DFT results

Cs2LuAuI6 (Fm-3m) / r2SCAN+rVV10 / electron density-of-states effective mass: 0.20 m_0 / effective electron mass mn* in the direction of lowest mass: 0.21 m_0 / m*e along the heaviest axis: 0.21 m_0 / vertical energy gap from the conduction band edge to the next band up: 2.08 eV / DOS effective mass md* for holes: 5.10 m_0 / lowest hole effective mass in any crystal direction: 0.62 m_0
monoclinic NbSe₂Br₂ (C2/m, no. 12) / rVV10 / computed energy band gap: 0.6 eV